Simulation summary

## (100) tetragonal CoGa$_2$ surface in No. 139, 5.9 Å film
HSE results
work function φ: 4.5 eV

## 2H-barium nickelate, Ta$_{Ni}$ center, 1 in 6
PBEsol+U results
cell spin magnetic moment: 1 μB
maximum spin magnetic moment on a single atom: 0.908 μB

## tetragonal InGaAsSb in No. 115, Se$_{As}$ center (next to 4 Ga), 1 in 8
DFT-LDA results
remark: doubtful: it includes the strain energy of another functional's geometry
substitution energy: -0.1 eV

## hexagonal ZrNi$_3$Ge$_2$ in No. 194
GGA-PBEsol results
formation energy from the elements: -0.6 eV atom⁻¹

## Y3NiAl3Ge2 in P-62m
r²SCAN results
formation energy from the elements: -0.8 eV atom⁻¹

## (110) chalcopyrite InGaAs$_2$ surface, 8.3 Å film
HSE results
E$_{surf}$: 0.6 J m-2

## (001) monoclinic Ag$_4$Zn surface in No. 12, 9.0 Å film
HSE results
remark: doubtful
electronic density of states near the Fermi level (within about 0.2 eV): 0.258 states/eV per atom

## tetragonal Rb$_2$KTcO$_4$ in No. 82
HSE results
calculated E$_g$: 2.3 eV

## tetragonal Sc$_8$InS$_4$ in No. 87, Va$_{Sc}^{×}$ center (site 1 of 2), 26-atom cell
HSE results
electronic density of states near the Fermi level (within about 0.4 eV): 0.517 states/eV per atom

## tetragonal LaPtIn$_3$ in No. 107, Hg$_{In}$ center (9-fold site), 1 in 15
HSE results
electronic density of states near the Fermi level (within about 0.4 eV): 0.398 states/eV per atom

## (001) orthorhombic platinum silicide surface in No. 62, 5.9 Å film
PET-OMAD-S (machine-learned potential) results
E$_{surf}$: 1.6 J m-2

## (001) orthorhombic cerium sulfide iodide surface in No. 61, 7.4 Å film
GGA-PBEsol results
maximum spin magnetic moment on a single atom: 0.867 μB